Calculated properties

| Formula | Space group | System | Theory | Remark | Result |
|---|---|---|---|---|---|
| the reaction PF* → F* + P* on Si-terminated CoSi2(111) | - | - | RPBE//rev-vdW-DF2 | - | energy barrier for the surface reaction from the adsorbed initial state 0.41 eV |
| 4H-SiC | P63mc | vanadium (V, which isn't a vacancy) on Si's site, on the 2a site with 4 C neighbours at a mean 1.88 Å, with the pure elements as reservoirs | r2SCAN with HSE06 band edges | not checked against measurements | formation energy for E_F in the middle of the band gap 2.04 eV; defect charge state q (E_F at midgap) 0.00 e |
| a-InGaZnO₄ functionalized with OH at 6.9 groups/nm² | - | Ti atom (bonded to 4 Cl, and to O of the surface) of intact adsorbed TiCl4, adsorption density 0.86 nm⁻² | r2SCAN on r2SCAN+rVV10 geometries | one small patch, and a learned potential made the glass; the surface is metastable, as it has a lower form; a bond of the surface opens | Bader charge on Ti in the ground state 2.07 e |
| amorphous Al₂O₃ with 7.2 OH per 100 Å² of surface | - | reaction Ru(tmm)(CO)3 → Ru(tmm)(CO)2* + CO (Ru(tmm)(CO)3 = tricarbonyl(trimethylenemethane)ruthenium) at a full inhibitor layer of ethanol (bound by EtOH + OH* → C2H5O* + H2O; 5.4 per nm²), surface cell area 1.11 nm², p = 10 Pa | transition-state theory on HSE06-D3(BJ)//r2SCAN+rVV10 | not checked against measurements; from a constrained structure, not a true saddle; one patch of a glass that a learned potential made; the final products' energy is unknown; the slab has a lower form; with estimated vibrations | log₁₀ of the net reaction rate per surface site (s⁻¹) at 150 °C, side reactions ignored -51.6; log₁₀ of the net reaction rate per surface site (s⁻¹) at 250 °C, side reactions ignored -41.8; log₁₀ of the net reaction rate per surface site (s⁻¹) at 350 °C, side reactions ignored -35.1 |
| niobium arsenide | I4₁md | free-standing (001) slab, 1.18 nm thick,, asymmetric slab of 8 atomic layers, ordered F adlayer (8.3 atoms/nm²) on the Nb-terminated top surface | r2SCAN meta-GGA | - | density of states at the Fermi energy per conductor atom 0.446 states/(eV atom) |
| polar orthorhombic (Pca21) HfO₂ with Sr on 6.25% of the cation sites and compensating vacancies on 3.12% of the O sites | - | stress-free, single Hf₃₀Sr₂O₆₂ special quasirandom structure, collective polarization reversal through the nonpolar tetragonal intermediate | r2SCAN+rVV10 | the tetragonal structure is distorted | transition-state cell volume normalized per cation site 33.82 Å3; calculated energy band gap (at the transition state) 4.20 eV |
| porous low-k organosilicate glass (SiCOH) with two methyl groups per three Si atoms (simulated as Si₂₇C₁₈O₄₅H₅₄) | - | reaction Si-CH3 + H2 → Si-H + CH4 of one molecule with one Si-CH3 bond, mean of representative bonds, n = 3 | r2SCAN on r2SCAN+rVV10 geometries | the same calculation in r2SCAN+rVV10 missed its lab check on reaction energies; the glass is a bond-switching model | reaction energy (relative to the gas-phase molecule and pristine glass, by-product in the gas phase, negative if exothermic) -0.13 eV |
| reaction Ti(C6H6)* → Ti(cyclo[CCHCHCHCHCH])* + H* on Al-terminated Al3Ti(110) | - | - | rev-vdW-DF2 | - | d_TS(C-H), breaking bond 1.66 Å; abs(ν_imag) at the TS, rigid slab 1202 1/cm; net Bader charge of the adsorbate at the transition state -0.55 e; ΔE_ZPE‡ for the forward reaction -0.20 eV |
| *CHNH → *CNH + *H on theta-CuAl₂(001) (Al-terminated) | - | - | harmonic transition-state theory on rev-vdW-DF2 | this method missed its lab check on barriers | log10 of the rate constant of the forward reaction in s⁻¹ at 200 °C -2.1; log10 of the rate constant of the forward reaction in s⁻¹ at 300 °C 0.5; log10 of the rate constant of the forward reaction in s⁻¹ at 400 °C 2.4; log10 of the backward rate constant in site⁻¹ s⁻¹ at 300 °C and unit coverages 8.1 |
| free-standing (010) slab of antipolar orthorhombic (Pbca) HfO₂ with 4 cation layers | - | 10.0 x 5.2 x 5.0 Å reference cell for hkl, uncovered surfaces | r2SCAN+rVV10 | not checked against measurements; it may have no barrier to the lower form; only metastable | mean bond length in cation plane 1 from each surface, averaged over both sides 2.050 Å; mean bond length in cation plane 2 from each surface, averaged over both sides 2.121 Å |
| Ru at the Σ7 symmetric tilt grain boundary of bcc Mo with boundary plane (321) and tilt axis [1̄11] | - | substitutional at the most compressed Mo site, one solute per 0.93 nm² | r2SCAN meta-GGA | this method missed its lab check | E_seg vs. substitutional solute in bulk Mo (E_seg < 0: segregation favored) -0.98 eV |
| O vacancy near the amorphous HfO₂/amorphous InGa₃Zn₂O₈ interface | - | 6.3 Å from interface 1 on the amorphous InGa₃Zn₂O₈ side | r2SCAN meta-GGA | one site in one model; one charge is only metastable; the glass itself may hold the carrier; a nearby site is lower; a lower state of another sort isn't counted; a lower structure may be missing; the same calculation in HSE06 missed its lab check | +2/+1 trap level above the valence band edge of amorphous InGa₃Zn₂O₈ 1.79 eV |
| D022 Pd₃Nb | - | - | r2SCAN + SOC + Boltzmann transport | the same calculation in r2SCAN missed its lab check | ρ_a(673 K), phonon-limited 26.0 micro-ohm cm; electrical resistivity due to phonon scattering at 673 K, current along c 46.8 micro-ohm cm; direction-averaged phonon-limited resistivity at 673 K 30.6 micro-ohm cm |
| a free-standing (100) film of 6 cation layers cut from rutile (P42/mnm) TiO2 | - | 2×2 cell, with 3 HF taken up on each face per 54 Å² cell | r2SCAN+rVV10 | not checked against measurements | mean bond distance from surface O to its 3 nearest-neighbor cations 1.97 Å; average net atomic charge (Bader) of surface oxygen with 3 cation neighbors -1.18 e; average M–OH bond length for surface OH coordinated to 2 cations 1.98 Å; average q_Bader of surface OH bound to 2 cations -0.59 e; average bond length of surface H₂O bonded to 1 metal atom 2.13 Å; mean QTAIM charge of surface H₂O with 1 nearest-neighbour cation 0.07 e |
| Si(100)-(2×1), with one Cl on each dimer atom | - | etch step (*Si)SiCl3 + HCl(g) → *SiH + SiCl4(g) (HCl breaking the last Si-Si back bond; once the site has reacted with 2 Cl2; Ge in place of one of the site's Si neighbours), 1.18 nm² cell | HSE06-D3(BJ)//r2SCAN+rVV10 | r2SCAN+rVV10 missed its lab check on barriers; a barrierless path may exist; a higher saddle may lie on the way; a lower path may exist; includes the strain of a crowded layer; other bonds change too; the saddle covers only a later part of the step; the saddle covers only part of the step | reverse barrier from the adsorbed products 3.21 eV |
| zinc blende gallium arsenide | - | antisite As on the Ga sublattice, total spin moment of 0 μB in the +2 charge state and 1 μB in the +1 charge state | DD-r2SCAN | - | offset ΔQ of the potential energy curve minima for charge states +2 and +1 1.79 amu^½ Å; maximum ionic displacement between the +2 and +1 charge states 0.08 Å |